DFT-r2SCAN predicts that Au2 Rh1 Sc1 (I4/mmm, tetragonal) has a lattice parameter along the a axis of 3.919 Å, a lattice constant c of 8.665 Å, a theoretical density of 13.52 g/cm³, an average distance from each atom to its closest neighbor of 2.771 Å and a smallest interatomic separation of 2.771 Å.
DFT-r2SCAN gives Zn4S3Te (Cm) an average volume per atom of 21.7 Å^3/atom.
DFT-PBEsol gives a (001)-oriented surface of Cu8 Fe1 (I4/mmm, tetragonal) (film thickness 7.1 Å) (remark: not the ground state) a WF of 4.66 eV.
DFT-PBEsol gives a (001)-oriented surface of Al1 Cu1 Ti2 (P2_1/m, monoclinic) (film thickness 7.5 Å) a WF of 4.25 eV.
vdW-DF2 gives the neutral point defect Vac_Pt in Co4 Nb1 Pt1 (F-43m, cubic) (24-atom simulation cell) a N(E) within ~0.4 eV of E_F of 1.446 states/eV per atom, a spin polarisation near the Fermi level of -51.43 %, a net μ_spin per cell of 16.54 μ_B and a largest atomic spin magnetic moment of 1.172 μ_B.
SCAN predicts that Ga1 Pd3 Sr1 (P4/nmm, tetragonal) has a N(E) within ~0.4 eV of E_F of 0.344 states/eV per atom.
DD-r²SCANH predicts that the point defect Ti_Sn in Ge1 Hf2 O8 Sn1 (Cmm2, orthorhombic) (substituted fraction x = 1/4) has a calculated largest energy gap near the Fermi level of 5.043 eV and a calculated highest occupied to lowest unoccupied eigenvalue gap of 5.043 eV.
optB86b-vdW predicts that Ag1 B2 Cu1 F10 (P4, tetragonal) has a magnetic moment of 0.07 Bohr magnetons per atom.
PBEsol+SOC predicts that a (110)-oriented surface of Cr1 Ir1 (P4/mmm, tetragonal) (film thickness 5.6 Å) (remark: doubtful: the cells may be in different spin or electronic states, so their differences needn't come from the stated change) has a N(E) within ~0.2 eV of E_F of 1.334 states/eV per atom.
r²SCAN+D3(BJ) gives a nanosheet of digallium pentatelluride (Cmc2_1, orthorhombic) (1L) an electron affinity of 3.99 eV.
PET-MAD-S 1.6 (machine-learned potential) gives Ag2 As1 S4 Zn1 (I-4, tetragonal) a second-order elastic constant C44 of 11.29 GPa, a Poisson's ratio ν_H in the Hill approximation of 0.409, a longitudinal sound velocity v_l (polycrystalline) of 3.984 km/s, a shear sound speed (polycrystalline) of 1.564 km/s and a Debye temperature from elastic wave velocities of 187.7 K.
HSE03 gives a neutral C interstitial in Nb2WMo (P4/mmm) (32-atom cell) a N(E) within ~0.4 eV of E_F of 0.549 states/eV per atom.